First-principles data

Formula	Case	Theory	Remark	Result
β-Si3N4(0001) covered with NH2 (6.0 nm⁻²) and NH (6.0 nm⁻²)	band of the wag of BH2 bonded to B and N (mixed with the twist of BH2 bonded to B and N; the higher in wavenumber of 2 such; one mode per cell) at the reacting site after the step N-H* + B2H6 → N-B2H5* + H2, 1.5 nm² cell	rev-vdW-DF2	not checked against measurements; the product may have lower forms	out-of-plane IR intensity per cell 30 km/mol
bare (111)-oriented Ir	band of the bend of CH bonded to two C, Ir and Ru (mixed with the C-C stretch of CH bonded to two C and Ru; wag of CH2 bonded to C and Ir; the highest in wavenumber of 3 such; one mode per cell) at the reacting site after the step Ru(EtCp)2 → C14H17Ru* + H* (Ru(EtCp)2 dissociates at a C-H bond of an ethyl's CH3), 1.0 nm² cell	PBEsol	not checked against measurements; the product may have lower forms	out-of-plane IR intensity per cell 0.5 km/mol
a-SiO2 terminated by OH at an areal density of 4.1 nm⁻²	band of the Si-O stretch of OH bonded to Si (the lower in wavenumber of 2 such; one mode per cell) at the reacting site before the step O-H* + O-Hf(C5H5)(NMe2)2* → (O)2Hf(C5H5)(NMe2)* + HNMe2 (earlier: HfCp(NMe2)3 binds at O-H and loses NMe2 as HNMe2), 1.5 nm² cell	r2SCAN+rVV10	not checked against measurements; one small patch, and a learned potential made the glass	out-of-plane IR intensity per cell 1.3 km/mol
(-111) facet of monoclinic HfO2 hydroxylated to 2.3 terminal and 2.3 bridging OH sites per nm²	band of the bend of OH bonded to two Hf (the 2nd highest in wavenumber of 5 such; one mode per cell) at the reacting site after the step O-H* + TiCl4 → O-TiCl3* + HCl, 1.3 nm² cell	PBEsol	not checked against measurements; the product may have lower forms; rough, from few k-points	IR intensity per cell summed over both in-plane directions 110 km/mol
hydrogen-terminated Si(001) 2×1 surface	band of the Si-H stretch of SiH bonded to three Si (one mode per cell) at the reacting site before the step H* + H* → H2(g) (at neighbouring atoms of two dimers in one row (Si-H and Sn-H)), 2.4 nm² cell	PBEsol	not checked against measurements	out-of-plane IR intensity per cell 11 km/mol
a-InGaZnO4 terminated by OH at an areal density of 6.9 nm⁻²	band of the C-C stretch of CH3 bonded to C (one mode per cell) at the reacting site before the step O-H* + O-ZnEt* → (O)2Zn* + C2H6 (earlier: ZnEt2 binds at O-H and loses Et as C2H6), 1.2 nm² cell	PBEsol	not checked against measurements; one small patch, and a learned potential made the glass	out-of-plane IR intensity per cell 0.0 km/mol
(10-10) face of AlN whose topmost Al atoms each carry one NH2 and whose topmost N atoms each carry one H	band of the wag of NH2 bonded to Hf (mixed with the rock of NH2 bonded to Hf; one mode per cell) at the reacting site before the step N-H* + N-Hf(NH2)3* → (N)2Hf(NH2)2* + NH3 (earlier: HfCl4 binds at N-H and loses Cl as HCl, then NH3 replaces the grafted group's Cl with NH2, releasing HCl (three times)), 0.9 nm² cell	PBEsol	not checked against measurements; another conformer than in r2SCAN+rVV10; less sure, as it couples to atoms that were held	out-of-plane IR intensity per cell 6.0 km/mol